optB88-vdW//r2SCAN+rVV10 predicts that the reaction Si-H* + MoOCl4 → Si-(MoOCl4·H)* on SiO2(101) in the α-cristobalite phase functionalized with Si-H groups at 4.9 nm⁻² (1.63 nm² surface unit cell) (remark: r2SCAN+rVV10 missed its lab check on barriers) has a surface reaction barrier starting from the adsorbed state of 1.33 eV and an apparent barrier (transition state vs. separated reactants) of 0.70 eV. ωB97M-V//r2SCAN+rVV10 with a CCSD(T) cluster correction gives the etch step (*Si)2(*SiH)SiH + HF(g) + H2O(g) → (*Si)2SiHF + *SiH2 + H2O(g) (HF breaking the Si-Si dimer bond, with H2O as the proton's relay) on Si(100)-(2×1), with one H on each dimer atom (1.18 nm² cell) (remark: r2SCAN+rVV10 missed its lab check on barriers) an E(TS) − E(adsorbed state) of 1.50 eV, an energy of the transition state relative to the isolated reactants of 0.88 eV and a reverse barrier from the adsorbed products of 2.34 eV.